monoclinic gallia, complex of an O self-interstitial and substitutional Zr on the Ga site (O_i–Zr_Ga), charge 0, spin 1/2, on the Ga site with 6 O at a mean 2.00 Å, about C1 symmetry, nucleus: Zr with 7 O at 2.05 to 2.24 Å, part of the defect, 2.08 Å from the atom with the most spin
functional: HSE06 hybrid DFT
remark: this charge is never the stable one; the isotropic part is numerically unsure by about 3 MHz; the isotropic part lacks core polarization
⁹¹Zr isotropic hyperfine coupling constant: 16.1 MHz